Calculated properties

| Compound | Case | Theory | Remark | Bader charge of Hf (ground state) [e] | Bader charge of Hf (with the core hole, counting its charge) [e] | Adsorbate's gain of Bader electrons with the core hole (which overstates the charge transfer) |
|---|---|---|---|---|---|---|
| hydroxylated monoclinic HfO2 (-111) facet with 2.3 terminal OH and 2.3 μ-OH groups per nm² | Hf atom (in Cl3Hf; bonded to 3 Cl, and to 3 O of the surface) of the adsorbed product of the step O-H* + HfCl4 → O-HfCl3* + HCl, areal coverage of 0.76 per square nanometer | r2SCAN on r2SCAN+rVV10 geometries | the product may have lower forms | 2.51 | 2.57 | 0.48 |